DFT results

* monoclinic O2Zr (space group P21/c), Sr on the Zr site: the study of a defect (r2SCAN, against HSE06's band edges, with one trapped carrier's self-interaction removed) energy of formation of the defect with the Fermi energy at the gap centre, in the growth limit that favours it 1.54 eV
* As2STe2 (space group R-3m), Li interstitial: the study of a defect (r2SCAN+rVV10, against HSE06's band edges) energy of formation of the defect with the Fermi energy at the gap centre, in the growth limit that favours it 1.07 eV, midgap interstitial formation energy E_form relative to the elemental phase -1.16 eV
* ordered Sc0.25Al0.75N (space group Cm), P interstitial: the study of a defect (r2SCAN, against HSE06's band edges) energy of formation of the defect with the Fermi energy at the gap centre, in the growth limit that favours it 4.76 eV, midgap interstitial formation energy E_form relative to the elemental phase 4.63 eV
* geikielite (MgTiO3) (space group R-3), Rh on Ti's site: the study of a defect (r2SCAN, against HSE06's band edges) energy of formation of the defect with the Fermi energy at the gap centre, in the growth limit that favours it 0.60 eV
* orthorhombic Al2Mo3O12, vanadium on the Al site: the study of a defect (r2SCAN, against HSE06's band edges) energy of formation of the defect with the Fermi energy at the gap centre, in the growth limit that favours it 0.39 eV
* ordered Hg0.75Zn0.25S (space group P-43m), Zn self-interstitial: the study of a defect (r2SCAN+rVV10, against HSE06's band edges) energy of formation of the defect with the Fermi energy at the gap centre, in the growth limit that favours it 0.58 eV, midgap interstitial formation energy E_form relative to the elemental phase -0.88 eV
* AgHg2AlSe4 (silver mercury aluminum selenide) (space group I-42m), Zn interstitial: the study of a defect (r2SCAN+rVV10, against HSE06's band edges) energy of formation of the defect with the Fermi energy at the gap centre, in the growth limit that favours it 0.58 eV, midgap interstitial formation energy E_form relative to the elemental phase -0.58 eV
* Bi2O2S (space group Pnnm), Zr on Bi's site: the study of a defect (r2SCAN, against HSE06's band edges) energy of formation of the defect with the Fermi energy at the gap centre, in the growth limit that favours it 0.96 eV